DFT results

zincblende Ge0.5Si0.5, Ca dopant on a Ge site (Ca_Ge), ordered structure, charge state -2, off-center Ca by DFT-r2SCAN -> Ca displacement from the ideal lattice site 0.97 Å